[MACE-MPA-0 (machine-learned potential)] gallium vanadium carbide GaVC2 [R3m]: bulk modulus B0 = 163 GPa